BaSn4Bi2 [C2/m]; r2SCAN+rVV10; mean Bader basin volume (Ba): 28.1 Å³; mean Bader basin volume (Sn): 29.6 Å³; mean Bader basin volume (Bi): 34.8 Å³
cesium sodium technetium iodide CsNaTcI6 [P312, no. 149]; r2SCAN+rVV10; volume: 46.6 Å³ per atom
niobium nickel phosphide NbNiP2 [Pnma, no. 62]; r2SCAN; permittivity at 633 nm (ε1): 5.5; permittivity at 633 nm (ε2): 18
Cr-Mn compound Cr3Mn [P4/mmm, no. 123]; r2SCAN; states at the Fermi level: 0.47 per eV per atom